With DFT (r2SCAN), we obtain for oxygen vacancy (V_O) in amorphous indium zinc oxide with In:Zn = 1:3 (Fermi energy at E_C, chemical potential set by ½O2) (remark: a learned potential made the glass; not checked against measurements) a standard deviation over sites of the formation energy (charge +2) of 0.62 eV.

Calculations on Cr-doped tetragonal (P42/nmc) Hf0.5Zr0.5O2 with Cr on 6.25% of cation sites and compensating vacancies on 1.56% of O sites (fully relaxed, single Hf15Zr15Cr2O63 SQS) with DFT (PBEsol) (remark: the same calculation in r2SCAN+rVV10 missed its lab check; the tetragonal cell is distorted, and is tetragonal only on average) yield an energy relative to the polar Pca21 phase of 38.9 meV per formula unit.

Calculations on gaseous MoO(NMe2) (name: (dimethylamido)oxomolybdenum) with r²SCAN-D4//ωB97X-D3(BJ) (remark: not checked against measurements) yield a vertical ionization energy of 7.33 eV, an adiabatic ionization energy of 7.26 eV, a vertical electron affinity of 0.50 eV, an adiabatic electron affinity of 0.58 eV and an anion vertical detachment energy of 0.58 eV.

Calculations on an O atom (bonded to 1 In and 3 Zn; 3.80 Å from the defect) at an O vacancy holding one H (charge +1; as H on metal; the missing O was bonded to 2 In and 1 Zn; nearest metals In at 1.8 Å, Zn at 1.9 Å, In at 2.1 Å, In at 3.3 Å and Zn at 3.4 Å) in amorphous oxide with a metal composition of In:Ga:Zn = 3:1:1 with LAK on r²SCAN geometries (remark: such values missed their lab check; a learned potential made the glass; includes a lasting rearrangement of the glass; the sign means little, as η is near 1) yield a quadrupole coupling C_Q of ¹⁷O of 2.41 MHz.

Calculations on an isolated pair of neutral Pt atoms (lowest electronic state found, the interaction energy over the bare nuclei's repulsion) with scalar-relativistic r²SCAN (remark: not checked against measurements; lacks spin-orbit coupling, which matters here) yield a screening function (2 Å apart) of -4.65e-05 and a screening function (2.2 Å apart) of -8.89e-05.

With PBE0-D3(BJ), we obtain for the gas-phase reaction PH2(tBu) + H2O → PH(tBu)(OH) + H2 (remark: not checked against measurements; the barrier from the reactants' complex may be much higher) an activation enthalpy at 298 K (one step, from separated reactants) of 243.4 kJ/mol and an activation entropy at 298 K and 1 bar (one step, from separated reactants) of -151 J/(mol K).

With transition-state theory on PBEsol with r²SCAN+rVV10's prefactor, we obtain for an isolated W adatom on Cu(100) under 1.5% biaxial tensile strain (remark: not checked against measurements; functionals disagree on its spin; the prefactor is assumed, and may be tenfold off) a rate per path of exchange with a surface atom (25 °C) of 5.6e+06 s⁻¹, a rate per path of exchange with a surface atom (100 °C) of 7.6e+07 s⁻¹, a rate per path of exchange with a surface atom (250 °C) of 1.5e+09 s⁻¹ and a rate per path of exchange with a surface atom (400 °C) of 7.7e+09 s⁻¹.

Calculations on gaseous CrO2F⁻ (triplet, anion of: fluorodioxochromium) with ωB97X-D3(BJ) yield a Hirshfeld charge on the Cr atom of 0.51 e, a Hirshfeld charge on each O atom of -0.55 e, a Hirshfeld charge on the F atom of -0.42 e, a Hirshfeld spin population on the Cr atom of 2.04, a Hirshfeld spin population on each O atom of -0.05 and a Hirshfeld spin population on the F atom of 0.06.

With ωB97X-D3(BJ), we obtain for gaseous RuI2(CO)3⁻ (doublet, anion of: tricarbonyldiiodoruthenium) a lowest Hirshfeld spin population on one carbonyl ligand of 0.08 and a highest Hirshfeld spin population on one carbonyl ligand of 0.10.

With transition-state theory on rev-vdW-DF2//r²SCAN+rVV10, we obtain for the reaction Hf(NMe2)4 → C8H23HfN4* + H* (by C-H scission; Hf(NMe2)4 = tetrakis(dimethylamido)hafnium) at a full inhibitor layer of CF3COOH (bound by CF3COOH → C2O2F3* + ½ H2; 6.3 per nm²), less one molecule per cell, on bare Ru(0001) (1.57 nm² cell, gas at 10 Pa) (remark: not checked against measurements; assumes that the H is carried off; the adsorbed precursor is ionized, so this holds only at about one per cell; with estimated vibrations) a log10 of the net rate per site in s⁻¹, ignoring competing reactions (150 °C) of -12.8, a log10 of the net rate per site in s⁻¹, ignoring competing reactions (250 °C) of -11.6 and a log10 of the net rate per site in s⁻¹, ignoring competing reactions (350 °C) of -10.8.

With ωB97X-D3(BJ), we obtain for gaseous AlMe3(CO)⁻ (doublet, anion of: carbonyltrimethylaluminium) a zero-point energy of 3.042 eV.

With DFT-LDA, we obtain for anatase TiO2 with 4 La for Ti and 2 O vacancies in 8 formula units (lowest arrangement found, stress-free, space group P21/c, the ideal anatase cell's axes a ≤ b) (remark: the same calculation in PBEsol on the r2SCAN+rVV10 structure missed its lab check; the anatase cell is probably only metastable; the anatase cell is partly reconstructed) an optical permittivity along a of 4.35, an optical permittivity along b of 4.18 and an optical permittivity along c of 4.38.

Calculations on a Zn atom (bonded to 4 O; 3.16 Å from the defect) at interstitial H (charge -1; as a hydroxyl; nearest metals Zn at 2.5 Å, Zn at 2.5 Å, Zn at 2.7 Å, Zn at 3.2 Å and Zn at 3.6 Å) in low-density amorphous InGaZnO4 (5.53 g/cm³) with DFT (r2SCAN) (remark: such values missed their lab check; a learned potential made the glass; it may ionize in a larger cell; metals trap two of the electrons, and in HSE06 such forms are almost never as stable as charge +1; includes a lasting rearrangement of the glass) yield a quadrupole coupling C_Q of ⁶⁷Zn of -29.1 MHz and a field-gradient asymmetry η of 0.43.

With HSE06-D3(BJ)//r²SCAN+rVV10, we obtain for the reaction Ge2H6(g) → Ge2H5* + H* (dissociative adsorption) at neighbouring atoms of two dimers in one row (bare Ge and bare Ge) on 2×1 reconstruction of the clean Si(001) surface (2.36 nm² surface cell) (remark: r2SCAN+rVV10 missed its lab check on barriers) an activation barrier (from the adsorbed state) of 0.40 eV, a transition-state energy (relative to the separated reactants) of -0.40 eV and a reverse barrier of 1.56 eV.

Calculations on the aqueous cleavage of the B-N bond of B(NH2)(OH)-NHB(NH2)2 (a cluster model of boron nitride) by OH⁻ (3 additional explicit water molecules, 1 M etchant, associative mechanism) with DLPNO-CCSD(T)/CBS//B3LYP-D4 plus ωB97M-V/SMD solvation (remark: this method missed its lab check) yield a Gibbs energy barrier at 25 °C (largest rise from the reactants or any minimum reached first) of 86.9 kJ/mol and a log10 of the Eyring rate per bond in s⁻¹ (25 °C, 1 mol/L of etchant) of -2.4.

With DFT (PBEsol), we obtain for wurtzite Al0.67Sc0.33N doped with 12.5% Y on the cation sites (fully relaxed, single Al26Sc16Y6N48 SQS) (remark: not checked against measurements) a lattice constant a of 3.374 Å and a lattice constant c of 4.963 Å.

With DFT (PBEsol), we obtain for wurtzite AlN alloyed with Zn and Ti at 16.7% and 16.7% of the cation sites, respectively ((0001) growth plane, +3% biaxial strain, one quasi-random Al32Zn8Ti8N48 simulation cell, free of domain walls) (remark: the same calculation in r2SCAN+rVV10 missed its lab check) a piezoelectric constant d33,f of a clamped film (along its normal) of 15.27 pm/V.

Calculations on an O vacancy holding one H in amorphous Ga-Zn oxide (Ga:Zn = 1:5) (mean over 3 sites with 2 Ga + 1 Zn around the site) with hybrid DFT (HSE06) (remark: a learned potential made the glass; not checked against measurements; the RPA puts such levels lower in energy; some of its traps are shallow in r2SCAN, and may ionise in a larger cell) yield a transition level below conduction band (+1/-1) of -0.61 eV and a transition level below conduction band (+1/-1, after any downhill hop at each charge) of -0.71 eV.

Calculations on titanium disilicide (Fddd) (C54 structure, b < a < c, uniaxial strain perpendicular to (100), in-plane lattice parameters fixed) with DFT (PBEsol) yield a true tensile stress (at 15% tensile strain) of 24.2 GPa, a true tensile stress (at 15.4% tensile strain) of 23.8 GPa, a true tensile stress (at 15.8% tensile strain) of 20.9 GPa, a true tensile stress (at 16.5% tensile strain) of 18.5 GPa and a true tensile stress (at 18% tensile strain) of 16.6 GPa.

Calculations on anatase TiO2 with 1 Y for Ti and 1 Cl for O in 16 formula units (lowest arrangement found, stress-free, space group Pm, the ideal anatase cell's axes a ≤ b) with PBEsol on r²SCAN+rVV10 geometries (remark: not checked against measurements) yield a mean Born effective charge of Ti along a of 6.15 e, a mean Born effective charge of Ti along b of 6.09 e, a mean Born effective charge of Ti along c of 5.59 e, a mean Born effective charge of Y along a of 4.63 e, a mean Born effective charge of Y along b of 3.94 e and a mean Born effective charge of Y along c of 4.23 e.

Calculations on a vacancy–nitrogen defect pair (V_O–N_O) in disilicon dinitride oxide (Cmc21) (charge 0, spin 1/2, about Cs symmetry, nucleus: N with 3 Si at 1.72 to 1.75 Å, 2.62 Å from the atom with the most spin, mean of 2 alike) with hybrid DFT (HSE06) yield a principal ¹⁴N hyperfine value (smallest in size) of 5.63 MHz, a principal ¹⁴N hyperfine value (middle in size) of 5.75 MHz, a principal ¹⁴N hyperfine value (largest in size) of 15.3 MHz and a core-polarization part of the isotropic ¹⁴N hyperfine coupling of -2.95 MHz.

With HSE06-D3(BJ)//r²SCAN+rVV10, we obtain for the reaction O-H* + RuO4 → O* and (RuO4·H)* on amorphous MoO3 slab with a surface OH density of 4.1 per nm², modeling the native oxide on molybdenum (1.46 nm² supercell) (remark: r2SCAN+rVV10 missed its lab check on barriers; a lower path may exist; one patch of a glass that a learned potential made) an activation barrier (from the adsorbed state) of 1.04 eV and a transition-state energy (relative to the separated reactants) of 0.62 eV.

Calculations on gaseous Li(OtBu) with PBE0-D3(BJ) yield a Li-O distance (centre to ligand) of 1.584 Å, an intrinsic atomic orbital charge on the central Li of 0.93 e and a Bader charge on the central Li of 0.91 e.

With rev-vdW-DF2, we obtain for CH3OH adsorbed on RhAl(110) exposing both Al and Rh atoms (remark: this method missed its lab check on binding energies) a harmonic free energy of adsorption at 10 Pa (200 °C) of 0.47 eV, a harmonic free energy of adsorption at 10 Pa (300 °C) of 0.70 eV and a harmonic free energy of adsorption at 10 Pa (400 °C) of 0.93 eV.